{"compound": "orthorhombic Cs3V4O8(TeO3)2Cl", "space_group": "Pnnm, No. 58", "method": "r2SCAN+U", "atomic volume [Å^3/atom]": 19.0}
{"compound": "orthorhombic Cs2CeBr5", "space_group": "Pnma, No. 62", "method": "r2SCAN+U", "atomic volume [Å^3/atom]": 39.0}
{"compound": "tetragonal NiAgAl2", "space_group": "P4/mmm, No. 123", "method": "r2SCAN", "atomic volume [Å^3/atom]": 13.9}
{"compound": "tetragonal Ba2PtCu3Sb4", "space_group": "P-4m2, No. 115", "method": "r2SCAN", "atomic volume [Å^3/atom]": 23.8}